First-principles data

BiSeCl (bismuth selenochloride) (No. 62) by r2SCAN+rVV10 → net magnetic moment μ 0.00 μB per atom